Simulation summary

At the r2SCAN level, the bound Cl–vacancy pair, with the vacancy on the B site, in B2Nb (P6/mmm) (Cl coordinated by 1 B) (remark: the real crystal is probably full of vacancies, unlike this ideal one) shows a ħω_min of the three Cl normal modes (frozen host) of 27 meV, an intermediate ħω of the three localized Cl modes in a rigid host lattice of 29 meV and an energy of the highest of the three local vibrational modes of Cl in a frozen host lattice of 53 meV.
According to r2SCAN, Cl hopping between interstitial positions in AlN2Ti (I41/amd) (at rest Cl takes a site of N and pushes that atom out, at the highest saddle for diffusion in three dimensions, Cl next to 2 Al and 2 Ti and 4 N, host N displaced off the lattice sites) has a lower vibrational energy ħω of Cl perpendicular to the migration path (host atoms fixed) of 60 meV and a vibrational quantum of Cl for the higher of two modes orthogonal to the reaction coordinate (rigid host) of 64 meV.
At the r2SCAN level, Cl hopping between interstitial positions in IrSi (Pnma) (highest TS for 3D diffusion, Cl coordination: 2 Si + 2 Ir, off-lattice host Si) shows a lower vibrational energy ħω of Cl perpendicular to the migration path (host atoms fixed) of 36 meV and a vibrational quantum of Cl for the higher of two modes orthogonal to the reaction coordinate (rigid host) of 60 meV.
According to r2SCAN, Cl hopping between interstitial positions in AlTi (P4/mmm) (3D migration, highest saddle point, Cl with 3 Al + 3 Ti neighbours, host Al and Ti atoms relaxed off-site) (remark: run without spin, though r2SCAN would give the crystal moments) has a lower vibrational energy ħω of Cl perpendicular to the migration path (host atoms fixed) of 24 meV and a vibrational quantum of Cl for the higher of two modes orthogonal to the reaction coordinate (rigid host) of 58 meV.
According to r2SCAN, an interstitial Cl atom in CNb (Fm-3m) (competing low-energy geometry, Cl_C plus the kicked-out C in an off-lattice position, Cl coordination: 6 Nb + 7 C, d(Cl–nearest ideal C site) = 0.12 Å) has a ħω_min of the three Cl normal modes (frozen host) of 35 meV, an intermediate ħω of the three localized Cl modes in a rigid host lattice of 38 meV and an energy of the highest of the three local vibrational modes of Cl in a frozen host lattice of 42 meV.